Calculated properties

F-substituted H:Si(100)-(2×1) (6.8 F/nm² replacing H, originally one H per dimer atom), recoil ejection of F from the surface, PKA: outermost F with 1 F–Si bond to the surface, direction: outward normal, cell: 1.18 nm², temperature: 0 K
functional: r²SCAN
remark: this method missed its lab check on differences between elements' cohesive energies
neutral F removal energy at frozen geometry: 5.72 eV